[DD-r2SCAN + one-dimensional multiphonon theory with HSE06 coupling] zinc-blende ZnSe, selenium-site vacancy (VSe), spin-polarized, total moment 0 μB at charge state +2 and 1 μB at charge state +1 (remark: one charge is never the lowest (negative U); one vibration describes it poorly; from an extrapolated curve; such values missed their lab check badly, and real capture can be far faster): direct multiphonon hole capture cross-section at room temperature, charge state +1 = 7.6e-21 cm²
[HISS + one-dimensional multiphonon theory with HSE06 coupling] wurtzite aluminium nitride in P63mc, interstitial oxygen atom (O_i), total magnetic moment 1 μB for q = -1 and 0 μB for q = -2, metastable configuration at q = -2 (remark: one charge is never the lowest (negative U); one vibration describes it poorly; other routes probably dominate; such values missed their lab check badly, and real capture can be far faster): direct multiphonon hole capture cross-section at room temperature, charge state -2 = 9.3e-22 cm²
[HSE06 + one-dimensional multiphonon theory] hafnium zirconate in Pc, pair made of an oxygen-site vacancy and gallium replacing hafnium (VO–GaHf), O site, CN = 2 Hf + 1 Zr, ⟨d⟩ = 2.11 Å, M = 0 μB (q = -1) and 1 μB (q = -2) (remark: from an extrapolated curve; such values missed their lab check badly, and real capture can be far faster): direct MPE electron capture cross section at room temperature (initial charge -1) = 7.5e-17 cm², direct MPE electron capture cross section at 150 K (initial charge -1) = 1.7e-17 cm², direct MPE electron capture cross section at 450 K (initial charge -1) = 1.5e-16 cm², Cn (300 K, direct multiphonon capture, defect charge q = -1 before capture) = 6.5e-10 cm³/s, local Arrhenius activation energy of the electron-capture cross-section σn at about 300 K, trap charge -1 before capture = 0.05 eV
[HISS + one-dimensional multiphonon theory with HSE06 coupling] indium gallium zinc oxide in P2/m, pair made of a gallium-site vacancy and tungsten replacing indium (VGa–WIn), with an ordered cation distribution, In sublattice site surrounded by 6 O at 2.19 Å on average, net spin moment 2 μB when the charge is +2 and 1 μB when it is +1 (remark: from an extrapolated curve; such values missed their lab check badly, and real capture can be far faster): direct multiphonon hole capture cross-section at room temperature, charge state +1 = 1.3e-17 cm²
[HSE06 + one-dimensional multiphonon theory] zinc-blende SiGe in F-43m, Ga on Si's site next to a vacancy of Ge, an ordered alloy, net spin 0 μB at charge +1 and 1 μB at charge 0 (remark: the same atoms are lower as another defect; the carrier changes its orbital on the way; such values missed their lab check badly, and real capture can be far faster): direct multiphonon hole capture cross-section at room temperature, charge state 0 = 2e-14 cm², direct multiphonon hole capture cross-section at 150 K, charge state 0 = 2.7e-14 cm², direct multiphonon hole capture cross-section at 450 K, charge state 0 = 1.5e-14 cm², direct multiphonon rate coefficient for hole capture at room temperature into the defect with initial charge q = 0 = 3.4e-07 cm³/s, Ea of the hole-capture cross-section σp(T) around 300 K (initial charge state q = 0) = -0.02 eV
[HSE06 + one-dimensional multiphonon theory] alpha-quartz silicon dioxide, silver replacing silicon (AgSi), spin-polarized, total moment 2 μB at charge state +1 and 1 μB at charge state 0 (remark: the same atoms are lower as another defect; a real capture probably passes through an excited state; other routes probably dominate; such values missed their lab check badly, and real capture can be far faster): direct multiphonon hole capture cross-section at room temperature, charge state 0 = 2.3e-17 cm², direct multiphonon hole capture cross-section at 150 K, charge state 0 = 3.3e-17 cm², direct multiphonon hole capture cross-section at 450 K, charge state 0 = 1.9e-17 cm², direct multiphonon rate coefficient for hole capture at room temperature into the defect with initial charge q = 0 = 1.3e-10 cm³/s, Ea of the hole-capture cross-section σp(T) around 300 K (initial charge state q = 0) = -0.01 eV
[HISS + one-dimensional multiphonon theory with HSE06 coupling] beta-gallia, osmium replacing gallium (OsGa), Ga site surrounded by 6 O atoms averaging 2.00 Å away, m_tot(q = +1) = 2 μB, m_tot(q = 0) = 1 μB (remark: other routes probably dominate; such values missed their lab check badly, and real capture can be far faster): direct MPE electron capture cross section at room temperature (initial charge +1) = 3.2e-19 cm²
[HSE06 + one-dimensional multiphonon theory] monoclinic HfO2 in P21/c, N on O's site next to N on O's site, on the O site with 3 Hf neighbours at a mean 2.08 Å and the O site with 3 Hf neighbours at a mean 2.08 Å, net spin 1 μB at charge +3 and 2 μB at charge +2, in a metastable form at charge +3 (remark: it has rearranged away from the named sites; the spin is unsure; other routes probably dominate; such values missed their lab check badly, and real capture can be far faster): direct MPE electron capture cross section at room temperature (initial charge +3) = 2.8e-24 cm², direct MPE electron capture cross section at 450 K (initial charge +3) = 1.1e-22 cm², Cn (300 K, direct multiphonon capture, defect charge q = +3 before capture) = 2.7e-17 cm³/s, local Arrhenius activation energy of the electron-capture cross-section σn at about 300 K, trap charge +3 before capture = 0.20 eV
[HISS + one-dimensional multiphonon theory with HSE06 coupling] 3C-gallium(III) phosphide, silver replacing gallium (AgGa), spin-polarized, total moment 1 μB at charge state -1 and 0 μB at charge state -2 (remark: from an extrapolated curve; other routes probably dominate; such values missed their lab check badly, and real capture can be far faster): direct multiphonon hole capture cross-section at room temperature, charge state -2 = 2.9e-24 cm²
[DD-r2SCAN + one-dimensional multiphonon theory with HSE06 coupling] 4H-carborundum in P63mc, pair made of a silicon-site vacancy and phosphorus replacing silicon (VSi–PSi), hexagonal and quasi-cubic Si sites, net spin 3 μB at charge 0 and 2 μB at charge -1, metastable configuration at charge -1 (remark: the spin is unsure; from an extrapolated curve; other routes probably dominate; such values missed their lab check badly, and real capture can be far faster): direct MPE electron capture cross section at room temperature (initial charge 0) = 6.8e-23 cm²
[HSE06 + one-dimensional multiphonon theory] beta-Si3N4 in P63/m, Ge on Si's site next to Hf on Si's site, net spin 1 μB at charge -1 and 0 μB at charge -2, in a metastable form at charge -2 (remark: one charge is never the lowest (negative U); such values missed their lab check badly, and real capture can be far faster): direct MPE electron capture cross section at room temperature (initial charge -1) = 8.5e-18 cm², direct MPE electron capture cross section at 150 K (initial charge -1) = 8.9e-19 cm², direct MPE electron capture cross section at 450 K (initial charge -1) = 2.6e-17 cm², Cn (300 K, direct multiphonon capture, defect charge q = -1 before capture) = 1.2e-10 cm³/s, local Arrhenius activation energy of the electron-capture cross-section σn at about 300 K, trap charge -1 before capture = 0.08 eV
[DD-r2SCAN + one-dimensional multiphonon theory with HSE06 coupling] ZB gallium(III) arsenide, arsenic self-interstitial (As_i), total magnetic moment 0 μB for q = +1 and 1 μB for q = 0, metastable configuration at q = +1 (remark: such values missed their lab check badly, and real capture can be far faster): direct multiphonon hole capture cross-section at room temperature, charge state 0 = 3.7e-17 cm²